Calculated properties

Q: What does PBEsol on HSE06 geometries give for the Zr_Al–Ge_Al complex in sapphire (aluminium oxide) (charge +1, spin 1/2, about C3 symmetry, nucleus: Ge with 3 O at 1.82 Å, part of the defect and with the most spin) (remark: this charge is never the stable one; the isotropic part lacks core polarization)?
A: The isotropic hyperfine coupling A_iso of the ⁷³Ge nucleus is -917 MHz and the ⁷³Ge anisotropic hf coupling A_aniso (A∥ = A_iso + 2A_aniso) is -10.4 MHz.

Q: What does r²SCAN on HSE06 geometries give for Os_Hf in monoclinic hafnium dioxide (charge +3, spin 1/2, about C1 symmetry, nucleus: Hf with 7 O at 2.03 to 2.27 Å, 3.46 Å from the atom with the most spin)?
A: The site spin magnetisation (Voronoi-cell integration) is 0.005 electrons.

Task: estimate the r²SCAN+rVV10 result for hexafluoroacetylacetone (enol) adsorbed on Si(100)-(2×1), with one NH2 and one H on each dimer, and every NH2 on the same side of the row (adsorbed without dissociation, 0.85/nm²) (remark: not checked against measurements; at best metastable, as a reacted form is lower in r2SCAN+rVV10).
Answer: E_slab+ads − E_slab − E_ads,free -0.63 eV

Task: estimate the ωB97M-V//ωB97X-D3(BJ) result for the gas-phase dissociative electron attachment e⁻ + MgH(NEt2) → MgH + NEt2⁻ (remark: not checked against measurements).
Answer: thermodynamic threshold energy at 0 K 2.43 eV

Task: estimate the r²SCAN with half a core hole result for an O atom (neighbours In at 2.05 Å (which has 5 O), Zn at 2.09 Å (5 O), In at 2.11 Å (5 O), In at 2.45 Å (6 O)) in amorphous InGaZnO4 generated with a cooling rate of 270 K/ps (quenched sample no. 6, free of defects, convolved with a 1 eV broadening function, energies calibrated on the observed peak of ZnO) (remark: such values missed their lab check; a learned potential made the glass).
Answer: leading-edge position of the O K-edge XAS at σ_abs = 0.25 Mb 531.45 eV, centre of gravity of the oxygen K-edge X-ray absorption spectrum over 528–548 eV 538.45 eV, O K-edge XANES peak energy (peak 1 of 3) 532.7 eV, O K-edge XAS peak position (peak 2 of 3) 535.6 eV and O K-edge photoabsorption peak location (no. 3 of 3) 539.8 eV

Task: estimate the G0W0@ωB97X-D3(BJ)//ωB97X-D3(BJ) result for gaseous GaMe2(SiMe3) (name: dimethyl(trimethylsilyl)gallium) (remark: not checked against measurements).
Answer: ionization energy of occupied level 14, counted from the highest, degenerate levels grouped 25.2 eV

Q: What does harmonic transition-state theory on optB88-vdW//rev-vdW-DF2 give for the reaction Ni(CH2CHCH2)(Cp)* → Ni(Cp)* + CH2CHCH2* on Al/Ni-terminated NiAl(110) precovered with 4.3 C2H5 per nm² (slab area 0.94 × 10⁻¹⁴ cm² per cell) (remark: the same calculation in rev-vdW-DF2 missed its lab check on clean surfaces' barriers; the layer rearranges into a higher form than its reference, and a lower one may exist; DFT didn't follow the whole path; may be too fast, as any rise to the separated fragments isn't counted)?
A: The log10 k_fwd (s⁻¹) at 200 °C is -7.1, the log10 k_fwd (s⁻¹) at 300 °C is -3.7, the log10 k_fwd (s⁻¹) at 400 °C is -1.3 and the log10 of the reactive uptake coefficient at 300 °C, excluding site blocking by the layer is -17.0.

Task: estimate the rev-vdW-DF2 on r²SCAN+rVV10 geometries result for one triplet O2 molecule in Si30B8O72 model of borosilicate glass with four B for every 15 Si (min.-energy site, 1 cell, d(center–nearest atom) = 3.38 Å in pristine glass, min. contact d(O···O) = 3.15 Å) (remark: not checked against measurements; the glass is a bond-switching model; the search can miss sites where the gas takes an electron or reacts).
Answer: solution energy (relative to the free gas, negative if bound) -0.27 eV

Q: What does r²SCAN give for P_Si in beta-trisilicon tetranitride (-3 charge state, P relaxes to an interstitial-like position next to the vacated site)?
A: The P displacement from the ideal lattice site is 1.80 Å.

Q: What does DD-r²SCAN give for Re_Ti in tetragonal strontium titanium oxide in I4/mcm (total spin moment of 0 μB in the +3 charge state and 1 μB in the +2 charge state) (remark: depends on the cell's size; may include a distortion of the host itself; such values missed their lab check)?
A: The E_rel (q = +3, from the q = +2 geometry) is 0.96 eV, the S (q = +3, from the q = +2 geometry) is 18, the energy of the effective phonon mode at charge +3, 1D configuration coordinate for the +3/+2 transition is 45 meV, the E_rel (q = +2, from the q = +3 geometry) is 0.93 eV, the S (q = +2, from the q = +3 geometry) is 17 and the energy of the effective phonon mode at charge +2, 1D configuration coordinate for the +3/+2 transition is 45 meV.

Q: What does r²SCAN give for cleavage on the (-201) plane of Ga2O3 in C2/m (β-gallia-type structure, axes b < c < a, β = 104°, cut between atomic planes 1.07 Å apart, with Ga outermost on both sides) (remark: on a k-mesh that may miss the band edges)?
A: The theoretical energy gap Eg with the separation across the cleavage plane rigidly increased by 0.15 Å is 2.88 eV, the theoretical energy gap Eg with the separation across the cleavage plane rigidly increased by 0.3 Å is 2.75 eV, the theoretical energy gap Eg with the separation across the cleavage plane rigidly increased by 0.45 Å is 2.59 eV, the theoretical energy gap Eg with the separation across the cleavage plane rigidly increased by 0.6 Å is 2.29 eV, the theoretical energy gap Eg with the separation across the cleavage plane rigidly increased by 0.8 Å is 1.82 eV and the theoretical energy gap Eg with the separation across the cleavage plane rigidly increased by 1.05 Å is 1.29 eV.

Q: What does RPBE//r²SCAN+rVV10 give for the reaction (O)2Zr(NMe2)2* + H2O → (O)2Zr(NMe2)(OH)* + HNMe2 (co-reactant's ligand exchange; following O-H* + Zr(NMe2)4 → O-Zr(NMe2)3* + HNMe2 and then O-H* + O-Zr(NMe2)3* → (O)2Zr(NMe2)2* + HNMe2; the grafted Zr is bonded to two O and one OH of the surface) on amorphous SiO2 with 4.1 OH per nm² (1.45 nm² cell) (remark: not checked against measurements; one patch of a glass that a learned potential made)?
A: The E(separated products) − E(separated reactants) is -0.87 eV, the reaction energy from separated reactants to separated products at the most favorable site found is -0.95 eV, the relative energy of the adsorbed product state before desorption (separated reactants = 0) is -1.40 eV and the energy required to desorb the gaseous product is 0.52 eV.